Compound & Space group & System & Functional & Remark & Result \\
\hline
gas-phase reaction of Pt(CH$_{3}$)$_{2}$ with SiHCl$_{3}$ giving the oxidative-addition product PtH(SiCl$_{3}$)(CH$_{3}$)$_{2}$ & - & - & ωB97X-D3(BJ) & a species has a lower, rearranged form; the bond is only partly broken in the product & Si-H distance (broken bond, in the product) 1.77 Å; Si-H Mayer bond order (broken bond, in the product) 0.39; Pt-Si distance (new bond in the product) 2.27 Å; Pt-Si Mayer bond order (new bond in the product) 0.89; Pt-H distance (new bond in the product) 1.66 Å; Pt-H Mayer bond order (new bond in the product) 0.52 \\
gas-phase dissociation MoF5(hmds)⁺ → MoF5 + hmds⁺ (rearranged) & - & hmds: bis(trimethylsilyl)amido & ωB97M-V//ωB97X-D3(BJ) & not checked against measurements; the ion is at best metastable & dissociation energy at 0 K -1.54 eV \\
tetragonal (P42/nmc) ZrO$_{2}$ co-doped with 6.25 at.% Sc and 3.12 at.% W (cation basis) & - & zero external stress, random alloy modelled by one Zr$_{29}$Sc$_{2}$WO$_{64}$ SQS & HSE06 on r2SCAN+rVV10 geometries & the same calculation in r2SCAN+rVV10 missed its lab check & energy relative to the polar Pca21 phase 26.3 meV per formula unit \\
protonolysis reaction In(CH3)3 + (CH3)2NNH2 → In(CH3N(CH3)NH)(CH3)2 + CH4 in the gas phase & - & - & transition-state theory with Eckart tunneling on PW6B95-D3(BJ)//ωB97X-D3(BJ) & the same calculation in ωB97M-V missed its lab check on rates & log10 of the rate constant in cm³ molecule⁻¹ s⁻¹ (100 °C, high-pressure limit) -24.1; log10 of the rate constant in cm³ molecule⁻¹ s⁻¹ (200 °C, high-pressure limit) -22.5; log10 of the rate constant in cm³ molecule⁻¹ s⁻¹ (300 °C, high-pressure limit) -21.3; log10 of the rate constant in cm³ molecule⁻¹ s⁻¹ (400 °C, high-pressure limit) -20.4 \\
trigonal Ni$_{2}$Al$_{3}$ & P$\bar{3}$m1, No. 164 & Ni2Al3-type (D5₁₃), [0001] uniaxial-stress tension & RPBE & - & true tensile stress (at 15% tensile strain) 19.0 GPa; true tensile stress (at 17.5% tensile strain) 19.9 GPa; true tensile stress (at 20% tensile strain) 20.2 GPa; true tensile stress (at 22.5% tensile strain) 20.0 GPa; true tensile stress (at 25% tensile strain) 19.4 GPa \\
wurtzite GaN & P63mc & Mn on Ga's site next to Zn on Ga's site, charge +1, spin 1, about Cs symmetry, nucleus: Ga with 4 N at 1.93 to 2.02 Å, 3.2 Å from the atom with the most spin, mean of 2 alike & PBEsol on HSE06 geometries & the isotropic part lacks core polarization & isotropic ⁶⁹Ga hyperfine coupling a 26.0 MHz; axial ⁶⁹Ga hyperfine coupling b (A∥ = a + 2b) 2.48 MHz \\
CH$_{2}$CN(a) → CH$_{2}$(a) + CN(a), HfN(100), Hf/N termination & - & - & r2SCAN+rVV10//rev-vdW-DF2 & not checked against measurements & reaction energy (each species adsorbed separately) 0.50 eV \\
4H-silicon carbide & - & phosphorus–magnesium complex (PSi–MgSi), 4H polytype, charge +1, C1 symmetry, atom: the defect's P, with 4 C as neighbours & PBEsol at r2SCAN's lattice & - & single-atom (Einstein) wavenumber (stiffest axis, with all other atoms held) 552 cm-1 \\
polar orthorhombic (Pca21) Hf0.5Zr0.5O2 with uncompensated vacancies on 1.56% of the O sites & - & (111) film at +2% biaxial strain, one quasi-random Hf16Zr16O63 cell, uniform polarization reversal with oxygen crossing the cation planes, through Pbcm & DFT (r2SCAN) & the same calculation in r2SCAN+rVV10 missed its lab check; real films switch at far lower fields & intrinsic coercive field from the path's steepest slope (forward) 16.2 MV/cm; intrinsic coercive field from the path's steepest slope (backward) 17.1 MV/cm \\
clean (2 × 1) Si(001) surface & - & gain peak (mostly the antisymmetric stretch of H bonded to two Si) in the infrared difference spectrum (after less before, reacting groups only, field normal to the surface, 20 cm-1 line width) of the step Si2H6(g) → Si2H5* + H* (at the two atoms of one dimer (bare Si and bare Si)), supercell cross-section 2.4 nm² & r2SCAN+rVV10 & not checked against measurements; the product may have lower forms & infrared intensity gained (per cell, as that of one line of the same height) 100 km/mol \\
AlN(10-10), with one NH2 on each top Al and one H on each top N & - & band of the Al-N stretch of NH2 bonded to Al and Mo (mixed with the wag of NH2 bonded to Al; 2 modes per cell) at the reacting site after the step N-H* + MoO2Cl2 → N-MoO2Cl* + HCl, 0.9 nm² cell & DFT-PBEsol & the product may have lower forms & mean length of the stretching bonds 1.911 Å \\
bare IrO2(110) & - & etch step *OH + *OH → *O + H2O(g) (H2O forming from OH and a neighbouring OH; once the site has reacted with 2 HBr), 1.20 nm² cell & transition-state theory on rev-vdW-DF2//r2SCAN+rVV10 & not checked against measurements; the initial surface may have a lower form; the products lie above the transition state & log10 of the rate constant of crossing the barrier in s⁻¹ (25 °C) -25.8; log10 of the rate constant of crossing the barrier in s⁻¹ (250 °C) -8.7; log10 of the rate constant of crossing the barrier in s⁻¹ (600 °C) 0.5 \\
GeSe$_{2}$ glass & - & reaction Se-Se + HBr → Se-Br + H-Se of one molecule with one Se-Se bond, typical single bond, r = 2.34 Å, attacked Se (1 Se, 1 Ge), leaving Se (1 Se, 1 Ge, 102° to the bond) & r2SCAN+rVV10 & a learned potential made the glass & zero-point correction to the energy of the molecule beside the bond before it reacts (relative to the free gas and the empty glass) 0.03 eV \\
a-InGaO (In:Ga = 1:1) & - & In atom (bonded to 4 O; to 5 O without the defect; 2.20 Å from the defect) at an O vacancy holding one H (charge +1; as H on metal; the missing O was bonded to 2 In and 1 Ga; nearest metals Ga at 1.7 Å, In at 2.2 Å, In at 2.3 Å, In at 3.6 Å and In at 3.7 Å) & DFT (r2SCAN) & not checked against measurements; a learned potential made the glass; without the cell's charged background, about 0.2 eV higher per unit of positive charge; with the core hole its sign may differ & initial-state In 1s binding-energy shift (relative to its element's mean in the defect-free film) 0.67 eV; initial-state In 1s binding-energy shift (relative to the same atom without the defect) 0.38 eV \\
Ni(111) (clean surface) & - & ordered monolayer of the alkyne C14H26 (R-C≡CH → RCC* + ½ H2, R = dodecyl), 1-molecule cell, 4.81 molecules/nm² & rev-vdW-DF2 & not checked against measurements; uncertain by about 0.2 μB & change in the ferromagnetic slab's spin moment on coating -1.5 μB per molecule \\
single Zr adatom at a densely packed step edge of Mo(110) & - & - & transition-state theory on r2SCAN+rVV10 & this method missed its lab check on barriers; the slab's magnetism may be an artefact; the prefactor is assumed, and may be tenfold off & rate per path of descending the step by exchange (25 °C) 6e-05 s⁻¹; rate per path of descending the step by exchange (100 °C) 0.12 s⁻¹; rate per path of descending the step by exchange (250 °C) 710 s⁻¹; rate per path of descending the step by exchange (400 °C) 87000 s⁻¹ \\
wurtzite GaN with Be on 4.17% of the cation sites and Zr on 4.17% of the cation sites & - & stress-free, one quasi-random Ga44Be2Zr2N48 cell & r2SCAN+rVV10 & not checked against measurements & electromechanical coupling kt² 2.0 % \\
cubic NbC (niobium monocarbide) & Fm$\bar{3}$m, No. 225 & vanadium interstitial defect & DFT (r2SCAN) & - & Bader charge of V 1.10 e; magnetic moment of V 0 μB; relaxation volume 19.8 Å³; shortest V-C distance 1.93 Å; shortest V-Nb distance 2.36 Å \\
interstitial H in amorphous In2O3 (in cells of 150 atoms) & - & mean across sites & DFT (r2SCAN) & a learned potential made the glass; not checked against measurements; the RPA puts such levels lower in energy; some of its traps are shallow in r2SCAN, and may ionise in a larger cell & transition level below conduction band (+1/-1) -1.44 eV; transition level below conduction band (+1/-1, after any downhill hop at each charge) -1.48 eV \\
β-Si$_{3}$N$_{4}$ (0001) surface without adsorbates & - & C atom (in CF2; bonded to 2 F, and to N of the surface) of reacted CF4 (split into CF2 (on N) and 2 × F (on Si)), coverage = 0.67/nm2 & r2SCAN on r2SCAN+rVV10 geometries & the surface is metastable, as it has a lower form; other products may be lower & Bader charge of C (ground state) 2.24 e \\
gaseous SiMe2I2 & - & name: diiododimethylsilane & binary-encounter-Bethe (BEB) theory on G0W0 levels//ωB97X-D3(BJ) & this method missed its lab check & peak total electron-impact ionization cross section 20.7 Å² \\
Si vacancy near the interface of Al$_{2}$O$_{3}$ on the (0001) face of 4H-SiC & - & 1.4 Å into the 4H-SiC from interface 2, the C face, (000-1), of 4H-SiC against Al2O3, at a site bonded to 4 C, Fermi level at the VBM of 4H-SiC, against Si & hybrid DFT (HSE06) & one site in one model; the defect moves or rebonds away from this site; includes a wider rearrangement of the stack; not converged with the cell's size; not checked against measurements & formation energy (charge +2) -1.82 eV \\
Co diffusion along the coincidence interface of Cu(111) with two sheets of graphene & - & matched at 12:13 surface cells, rotated by 16.1°, graphene strained by -1.5% and -1.5% & rev-vdW-DF2 & the same calculation in r2SCAN missed its lab check; an idealized interface & activation energy including any defect formation (along [-101]) 1.17 eV; activation energy including any defect formation (along [1-21]) 1.17 eV; activation energy in the easiest direction minus the bulk's -0.94 eV; activation energy in the easiest direction minus the bulk's, plus the segregation energy -0.89 eV \\
clean monoclinic HfO$_{2}$($\bar{1}$11) & - & reaction InMe3 → InMe2* + Me* (dissociative adsorption), slab area 1.31 nm² per cell & r2SCAN+rVV10 & - & highest occupied level of the slab (before the step, relative to vacuum) -6.86 eV; lowest unoccupied level of the slab (before the step, relative to vacuum) -2.34 eV; change in the cell's outward dipole (with the products adsorbed, from the surface before the step) 0.09 e Å \\